Computed values

Formula; Symmetry; Theory; Shear modulus [GPa]; Young's modulus [GPa]; expt.
NbCoBa4O8; Cmmm; r2SCAN; 48; 124; -
SnSbSe2Cl; Pnma; r2SCAN+rVV10; 9; 24; -
MoK3Cl6; P2_1/c; r2SCAN+U+rVV10; 11; 27; -
perrierite-type Ti5Sr4Si4O22; C2/m; r2SCAN; 64; 168; -
double perovskite ScNaCs2F6; -; r2SCAN+rVV10; 24; 62; -
TiNb2C; C2/m; r2SCAN; 63; 169; -
Ti2Sc2O7; Fd-3m; r2SCAN+D4; 109; 280; -
BaMg2Hg9; I41/amd; r2SCAN; 11; 31; -
MnGaB; Cmmm; r2SCAN; 92; 222; -
SnCuCo2Ge; Pmma; PBEsol; 70; 185; -
Sr6BiFe(BO3)6; R-3; r2SCAN; 44; 113; -
IrLaGe; I4_1md; r2SCAN; 28; 78; -
GeSiTe3; P1; r2SCAN+rVV10; 9; 21; -
Zn2K3O4; C2/c; r2SCAN; 18; 47; -
Cu3RhSc4; Im-3m; r2SCAN; 44; 117; -
Bi2SnGa4Te; I-42m; r2SCAN+rVV10; 26; 65; -
AgHg2GaTe4; I-42m; r2SCAN+rVV10; 15; 41; -
W5Mo3; P4/mmm; r2SCAN; 150; 386; -
ZnBa2Se3; Pnma; r2SCAN; 23; 57; -
Y4Sb3Se; Cmmm; r2SCAN+rVV10; 44; 109; -
Cd2GeSiAs4; I-4; r2SCAN; 33; 84; -
Nb3Ti2B6; Amm2; r2SCAN; 215; 506; -
SrZrO3; Pnma; r2SCAN; 90; 227; Young's modulus = 170 GPa (perovskite)
CoLa3O7; Cmcm; r2SCAN; 49; 129; -